Simulation summary

| Formula | Symmetry | Case | Functional | Remark | Result |
|---|---|---|---|---|---|
| ScSi | No. 63 | vacancy-mediated Si self-diffusion jump, jump vector (0, -0.16, -0.5) in fractional coordinates, jump length 2.43 Å | PBEsol + a wind-force scattering model | the same calculation in r2SCAN missed its lab check; not relaxed in its magnetic state; its sign is often wrong in transition metals | electromigration wind-force coefficient K, Z*_wind × ρ, with j parallel to the jump vector (negative = force in the direction of electron flow) 125 μΩ-cm |
| Ta | No. 229 | Mn solute–vacancy exchange jump into a neighboring Ta site, jump vector (0.5, 0.5, 0.5) in fractional coordinates, jump length 2.86 Å | RPBE + a wind-force scattering model | the same calculation in r2SCAN missed its lab check; its sign is often wrong in transition metals | electromigration wind-force coefficient K, Z*_wind × ρ, with j parallel to the jump vector (negative = force in the direction of electron flow) 58 μΩ-cm |
| Mo | No. 229 | Sb solute–vacancy exchange jump into a neighboring Mo site, jump vector (0.5, 0.5, 0.5) in fractional coordinates, jump length 2.73 Å | RPBE + a wind-force scattering model | the same calculation in r2SCAN missed its lab check; its sign is often wrong in transition metals | electromigration wind-force coefficient K, Z*_wind × ρ, with j parallel to the jump vector (negative = force in the direction of electron flow) 78 μΩ-cm |
| Cu | Fm-3m | jump of one solute Cr atom into a neighboring Cu vacancy, 2.53 Å jump with fractional vector 0, 0.5, 0.5 | PBEsol + a wind-force scattering model | the same calculation in r2SCAN missed its lab check | electromigration wind-force coefficient K, Z*_wind × ρ, with j parallel to the jump vector (negative = force in the direction of electron flow) -175 μΩ-cm |
| CuAl2 | I4/mcm | jump of one host Al atom into a neighboring Al vacancy, 2.7 Å jump with fractional vector -0.32, -0.32, 0 | LAK + a wind-force scattering model | the same calculation in r2SCAN missed its lab check | electromigration wind-force coefficient K, Z*_wind × ρ, with j parallel to the jump vector (negative = force in the direction of electron flow) -61 μΩ-cm |
| Au | No. 225 | Pt solute–vacancy exchange jump into a neighboring Au site, jump vector (0, 0.5, 0.5) in fractional coordinates, jump length 2.92 Å | r2SCAN + a wind-force scattering model | this method missed its lab check | electromigration wind-force coefficient K, Z*_wind × ρ, with j parallel to the jump vector (negative = force in the direction of electron flow) -141 μΩ-cm |
| Ag | No. 225 | V solute–vacancy exchange jump into a neighboring Ag site, jump vector (0, 0.5, 0.5) in fractional coordinates, jump length 2.9 Å | PBEsol + a wind-force scattering model | the same calculation in r2SCAN missed its lab check; the functionals differ widely; not relaxed in its magnetic state | electromigration wind-force coefficient K, Z*_wind × ρ, with j parallel to the jump vector (negative = force in the direction of electron flow) -527 μΩ-cm |
| Ru2Al3 | I4/mmm | jump of one host Ru atom into a neighboring Ru vacancy, 3.02 Å jump with fractional vector 0, 0, -0.21 | PBEsol + a wind-force scattering model | the same calculation in r2SCAN missed its lab check; its sign is often wrong in transition metals | electromigration wind-force coefficient K, Z*_wind × ρ, with j parallel to the jump vector (negative = force in the direction of electron flow) -361 μΩ-cm |
| W | No. 229 | Ag solute–vacancy exchange jump into a neighboring W site, jump vector (0.5, 0.5, 0.5) in fractional coordinates, jump length 2.74 Å | r2SCAN + a wind-force scattering model | this method missed its lab check; its sign is often wrong in transition metals | electromigration wind-force coefficient K, Z*_wind × ρ, with j parallel to the jump vector (negative = force in the direction of electron flow) -97 μΩ-cm |
| Al₃Li | No. 221 | vacancy-mediated Al self-diffusion jump, jump vector (0, 0.5, 0.5) in fractional coordinates, jump length 2.83 Å | LAK + a wind-force scattering model | the same calculation in r2SCAN missed its lab check | electromigration wind-force coefficient K, Z*_wind × ρ, with j parallel to the jump vector (negative = force in the direction of electron flow) -140 μΩ-cm |
| TiSi2 | Cmcm | jump of one host Si atom into a neighboring Si vacancy, 3.15 Å jump with fractional vector 0, -0.19, 0.5, from the 4c Si site whose nearest neighbor is Si at 2.38 Å to the 4c Si site whose nearest neighbor is Si at 2.51 Å | r2SCAN + a wind-force scattering model | this method missed its lab check; the scattering model may not suit this case; the calculated sign isn't robust; its sign is often wrong in transition metals | electromigration wind-force coefficient K, Z*_wind × ρ, with j parallel to the jump vector (negative = force in the direction of electron flow) -10 μΩ-cm; effective wind charge number times resistivity, K, current along the b axis (negative if the atom is pushed with the electrons) 25 μΩ-cm; electromigration wind coefficient K, ρ × Z*_wind, with j ∥ c (negative = force in the direction of electron flow) -85 μΩ-cm |
| Rh | No. 225 | Al solute–vacancy exchange jump into a neighboring Rh site, jump vector (0, 0.5, 0.5) in fractional coordinates, jump length 2.69 Å | LAK + a wind-force scattering model | the same calculation in r2SCAN missed its lab check; its sign is often wrong in transition metals | electromigration wind-force coefficient K, Z*_wind × ρ, with j parallel to the jump vector (negative = force in the direction of electron flow) 47 μΩ-cm |
| Al | Fm-3m | jump of one solute Mg atom into a neighboring Al vacancy, 2.83 Å jump with fractional vector 0, 0.5, 0.5 | RPBE + a wind-force scattering model | the same calculation in r2SCAN missed its lab check; the calculated sign isn't robust | electromigration wind-force coefficient K, Z*_wind × ρ, with j parallel to the jump vector (negative = force in the direction of electron flow) 5 μΩ-cm |
| IrSi | Pnma | jump of one host Si atom into a neighboring Si vacancy, 3.27 Å jump with fractional vector 0, -1, 0 | r2SCAN + a wind-force scattering model | this method missed its lab check; the crystal distorts easily, so it may depend on the cell; may depend on the cell's size; its sign is often wrong in transition metals; the jump passes through an intermediate minimum | electromigration wind-force coefficient K, Z*_wind × ρ, with j parallel to the jump vector (negative = force in the direction of electron flow) 483 μΩ-cm |
| Nb | No. 229 | Rh solute–vacancy exchange jump into a neighboring Nb site, jump vector (0.5, 0.5, 0.5) in fractional coordinates, jump length 2.86 Å | LAK + a wind-force scattering model | the same calculation in r2SCAN missed its lab check; its sign is often wrong in transition metals | electromigration wind-force coefficient K, Z*_wind × ρ, with j parallel to the jump vector (negative = force in the direction of electron flow) 94 μΩ-cm |
| Ni₂Si | No. 62 | vacancy-mediated Si self-diffusion jump, jump vector (-0.5, 0, 0.27) in fractional coordinates, jump length 3.11 Å | LAK + a wind-force scattering model | the same calculation in r2SCAN missed its lab check; may depend on the cell's size; its sign is often wrong in transition metals | electromigration wind-force coefficient K, Z*_wind × ρ, with j parallel to the jump vector (negative = force in the direction of electron flow) 122 μΩ-cm |
| Ni₂Al₃ | No. 164 | vacancy-mediated Al self-diffusion jump, Al(1a) → Al(2d) jump, d = 2.88 Å, fractional displacement (0.33, 0.67, -0.35) | LAK + a wind-force scattering model | the same calculation in r2SCAN missed its lab check; its sign is often wrong in transition metals | electromigration wind-force coefficient K, Z*_wind × ρ, with j parallel to the jump vector (negative = force in the direction of electron flow) -96 μΩ-cm |
| AuAl | No. 11 | vacancy-mediated Al self-diffusion jump, initial site Al 2e (first neighbor Au, 2.59 Å), final site equivalent by symmetry, jump distance 2.94 Å, fractional Δx = -0.11, Δy = -0.5, Δz = 0.36, lattice angle β = 92° | LAK + a wind-force scattering model | the same calculation in r2SCAN missed its lab check | electromigration wind-force coefficient K, Z*_wind × ρ, with j parallel to the jump vector (negative = force in the direction of electron flow) -87 μΩ-cm |
| Ir | No. 225 | Al solute–vacancy exchange jump into a neighboring Ir site, jump vector (0, 0.5, 0.5) in fractional coordinates, jump length 2.72 Å | PBEsol + a wind-force scattering model | the same calculation in r2SCAN missed its lab check; its sign is often wrong in transition metals | electromigration wind-force coefficient K, Z*_wind × ρ, with j parallel to the jump vector (negative = force in the direction of electron flow) 49 μΩ-cm |
| PdSi | No. 62 | vacancy-mediated Si self-diffusion jump, jump vector (-0.5, 0, 0.36) in fractional coordinates, jump length 3.54 Å | PBEsol + a wind-force scattering model | the same calculation in r2SCAN missed its lab check; its sign is often wrong in transition metals | electromigration wind-force coefficient K, Z*_wind × ρ, with j parallel to the jump vector (negative = force in the direction of electron flow) -92 μΩ-cm |
| Ru | No. 194 | V solute–vacancy exchange jump into a neighboring Ru site, jump vector (0.33, 0.67, 0.5) in fractional coordinates, jump length 2.64 Å | LAK + a wind-force scattering model | the same calculation in r2SCAN missed its lab check; its sign is often wrong in transition metals | electromigration wind-force coefficient K, Z*_wind × ρ, with j parallel to the jump vector (negative = force in the direction of electron flow) 133 μΩ-cm |
| ZrSi₂ | No. 63 | vacancy-mediated Si self-diffusion jump, jump distance 3.47 Å, (Δx, Δy, Δz) = (0, 0.2, -0.5) fractional, start: Si on 4c, d_NN(Si-Si) = 2.39 Å, end: Si on 4c, d_NN(Si-Si) = 2.60 Å | RPBE + a wind-force scattering model | the same calculation in r2SCAN missed its lab check; the scattering model may not suit this case; its sign is often wrong in transition metals | electromigration wind-force coefficient K, Z*_wind × ρ, with j parallel to the jump vector (negative = force in the direction of electron flow) -26 μΩ-cm |
| Cu₃Al | No. 59 | vacancy-mediated Cu self-diffusion jump, 2.56 Å hop between equivalent Cu(4e) sites, fractional vector (0, 0.5, 0), a < b | LAK + a wind-force scattering model | the same calculation in r2SCAN missed its lab check | electromigration wind-force coefficient K, Z*_wind × ρ, with j parallel to the jump vector (negative = force in the direction of electron flow) -122 μΩ-cm |
| W₅Si₃ | No. 140 | vacancy-mediated W self-diffusion jump, 2.87 Å hop between equivalent W 16k sites, jump vector (0.15, 0, -0.5) in fractional coordinates | RPBE + a wind-force scattering model | the same calculation in r2SCAN missed its lab check; its sign is often wrong in transition metals | electromigration wind-force coefficient K, Z*_wind × ρ, with j parallel to the jump vector (negative = force in the direction of electron flow) -277 μΩ-cm |
| Ti₅Si₃ | No. 193 | vacancy-mediated Si self-diffusion jump, jump vector (-0.22, 0, 0.5) in fractional coordinates, jump length 3.02 Å | PBEsol + a wind-force scattering model | the same calculation in r2SCAN missed its lab check; may be far off, as the crystal has few carriers; not relaxed in its magnetic state; its sign is often wrong in transition metals | electromigration wind-force coefficient K, Z*_wind × ρ, with j parallel to the jump vector (negative = force in the direction of electron flow) -364 μΩ-cm |
| HfAl | No. 63 | vacancy-mediated Al self-diffusion jump, jump vector (0, 0, 1) in fractional coordinates, jump length 4.27 Å | r2SCAN + a wind-force scattering model | this method missed its lab check; another atom leaves its site on the way; its sign is often wrong in transition metals | electromigration wind-force coefficient K, Z*_wind × ρ, with j parallel to the jump vector (negative = force in the direction of electron flow) -78 μΩ-cm |
| LaSi₂ | No. 141 | vacancy-mediated Si self-diffusion jump, jump vector (-0.5, 0, 0.08) in fractional coordinates, jump length 2.44 Å | RPBE + a wind-force scattering model | the same calculation in r2SCAN missed its lab check; may not be converged; its sign is often wrong in transition metals | electromigration wind-force coefficient K, Z*_wind × ρ, with j parallel to the jump vector (negative = force in the direction of electron flow) -242 μΩ-cm |
| Mo5Si3 | I4/mcm | jump of one host Mo atom into a neighboring Mo vacancy, 3.02 Å jump with fractional vector 0.28, 0.08, 0.25, from the 16k Mo site to the 4b Mo site | RPBE + a wind-force scattering model | the same calculation in r2SCAN missed its lab check; the calculated sign isn't robust; its sign is often wrong in transition metals | electromigration wind-force coefficient K, Z*_wind × ρ, with j parallel to the jump vector (negative = force in the direction of electron flow) 45 μΩ-cm |
| Ni5Al3 | Cmmm | jump of one host Ni atom into a neighboring Ni vacancy, 2.47 Å jump with fractional vector 0.25, 0.25, 0, from the 2a Ni site to the 4e Ni site, with the a axis shorter than b | PBEsol + a wind-force scattering model | the same calculation in r2SCAN missed its lab check; its sign is often wrong in transition metals | electromigration wind-force coefficient K, Z*_wind × ρ, with j parallel to the jump vector (negative = force in the direction of electron flow) -209 μΩ-cm |
| NiSi2 | Fm-3m | jump of one host Si atom into a neighboring Si vacancy, 2.69 Å jump with fractional vector 0, 0, 0.5 | PBEsol + a wind-force scattering model | the same calculation in r2SCAN missed its lab check; the real crystal may never be dilute in its defects; its sign is often wrong in transition metals | electromigration wind-force coefficient K, Z*_wind × ρ, with j parallel to the jump vector (negative = force in the direction of electron flow) -62 μΩ-cm |
| NiSi | No. 62 | vacancy-mediated Ni self-diffusion jump, jump vector (-0.02, -0.5, -0.38) in fractional coordinates, jump length 2.69 Å | RPBE + a wind-force scattering model | the same calculation in r2SCAN missed its lab check; its sign is often wrong in transition metals | electromigration wind-force coefficient K, Z*_wind × ρ, with j parallel to the jump vector (negative = force in the direction of electron flow) -187 μΩ-cm |
| NbSi2 | P6222 | jump of one host Si atom into a neighboring Si vacancy, 2.64 Å jump with fractional vector 0.32, 0.63, 0 | LAK + a wind-force scattering model | the same calculation in r2SCAN missed its lab check; the calculated sign isn't robust; its sign is often wrong in transition metals | electromigration wind-force coefficient K, Z*_wind × ρ, with j parallel to the jump vector (negative = force in the direction of electron flow) 17 μΩ-cm |